{"compound": "LiNiPaS3", "space_group": "P21/m, #11", "method": "DFT (r2SCAN)", "Ni–S nearest-neighbor distance [Å]": 2.23, "Li–S nearest-neighbor distance [Å]": 2.51, "Pa–S nearest-neighbor distance [Å]": 2.71}
{"compound": "MnBO3", "space_group": "P21/m, #11", "method": "r2SCAN+U", "net magnetization [Bohr magnetons per atom]": 0.0}
{"compound": "Sc2AsO", "space_group": "R-3m", "method": "DFT (r2SCAN)", "rigidity modulus [GPa]": 67.3, "E-modulus [GPa]": 170, "Poisson's ratio (μ)": 0.27, "volumetric mass density [g cm⁻³]": 4.87, "K [GPa]": 121, "elastic anisotropy (universal index)": 0.43}
{"compound": "MnFeCo2", "space_group": "P4/mmm, #123", "method": "DFT (r2SCAN)", "absorptive part ε2 of the interband dielectric function averaged from 800 to 2500 nm": 29}